GGA-PBE predicts that In5PSb4 (R3m, rhombohedral) has an E_f of -0.11 eV per atom.
revPBE gives Sc3In2Al3N8 (C2/m, monoclinic) (C2/m order with 33% unlike pairs) (remark: doubtful: it includes the strain energy of another functional's geometry) an E_f of -0.80 eV per atom.
r²SCAN predicts that TaNbCN (R3m, rhombohedral) (remark: doubtful: it includes the strain energy of another functional's geometry) has an E_f of -0.95 eV per atom.
LAK gives In6PAs5 (Pm, monoclinic) (remark: doubtful: it includes the strain energy of another functional's geometry) an E_f of -0.44 eV per atom.
r²SCAN predicts that YScAlN3 (P3m1) (remark: doubtful: it includes the strain energy of another functional's geometry) has an E_f of -1.73 eV per atom.
LDA predicts that MoReSn2Se8 (P3m1) (remark: doubtful: it includes the strain energy of another functional's geometry) has an E_f of -0.17 eV per atom.
GGA-PBE gives TiAgPt2 (P4/mmm) an E_f of -0.46 eV per atom.
r²SCAN gives CdMgTe2 (P3m1, trigonal) (remark: doubtful: it includes the strain energy of another functional's geometry) an E_f of -0.81 eV per atom.